compound	symmetry	system	method	total magnetization change on defect formation [μ_B]
hcp Co	P63/mmc	vacancy of Co, in the lowest form on its migration path	RPBE	-1.0